We ran r²SCAN on ScGa$_{2}$ [Imma, no. 74] and found that its states at the Fermi level is 0.51 per eV per atom.
When Mg3Pt3In [R-3m] is calculated with r²SCAN, the states at the Fermi level is 0.41 per eV per atom.